DFT results

| formula | system | functional | q_B(reacting W, TS) from Bader charge analysis [e] | q_B(reacting C, TS) from Bader charge analysis [e] | q_B(reacting H, TS) from Bader charge analysis [e] |
|---|---|---|---|---|---|
| clean W(110) surface | reaction Hf(NMe2)4 → C8H23HfN4* + H* (by C-H scission; Hf(NMe2)4 = tetrakis(dimethylamido)hafnium) at a full inhibitor layer of benzaldehyde (bound by benzaldehyde → C7H5O* + ½ H2; 2.0 per nm²), less one molecule per cell,, 1.48 nm² cell | r2SCAN+rVV10 | 0.21 | 0.14 | -0.15 |